We ran r2SCAN+U on tetragonal Cu2BeO4 [#141] and found that its ρ is 5.03 g/cm3 and its E_compound − E_competing phases is 194 meV atom⁻¹.

We ran r2SCAN meta-GGA on hexagonal Hf2ZnN [#194] and found that its ρ is 11.69 g/cm3, its E_compound − E_competing phases is 94 meV atom⁻¹, its E_coh is 5.84 eV atom⁻¹ and its total DOS at the Fermi energy is 0.37 per eV per atom.

When orthorhombic Pd2Ga [#62] is calculated with r2SCAN meta-GGA, the ρ is 10.70 g/cm3, the E_compound − E_competing phases is -35 meV atom⁻¹, the E_coh is 4.32 eV atom⁻¹ and the total DOS at the Fermi energy is 0.40 per eV per atom.

When orthorhombic ScZr3Ru4 [#25] is calculated with r2SCAN meta-GGA, the ρ is 8.52 g/cm3, the E_compound − E_competing phases is 338 meV atom⁻¹ and the total DOS at the Fermi energy is 0.43 per eV per atom.

We ran r2SCAN meta-GGA on tetragonal CaPr2YZn2 [#123] and found that its ρ is 5.13 g/cm3, its E_compound − E_competing phases is 18 meV atom⁻¹ and its total DOS at the Fermi energy is 0.65 per eV per atom.

When orthorhombic Sc2MoB5 [#63] is calculated with r2SCAN meta-GGA, the ρ is 4.99 g/cm3, the E_compound − E_competing phases is 33 meV atom⁻¹, the E_coh is 6.38 eV atom⁻¹ and the total DOS at the Fermi energy is 0.25 per eV per atom.

We ran r2SCAN+rVV10 on monoclinic Zn4Sn2SeS3Cl8 [#13] and found that its ρ is 3.56 g/cm3, its E_compound − E_competing phases is 39 meV atom⁻¹ and its E_coh is 3.08 eV atom⁻¹.

When trigonal silver monoiodide (AgI) [#154] is calculated with r2SCAN+D4, the ρ is 6.34 g/cm3 and the E_compound − E_competing phases is 25 meV atom⁻¹. Experimentally, AgI (cubic) has a density of 5.67 g/cm³.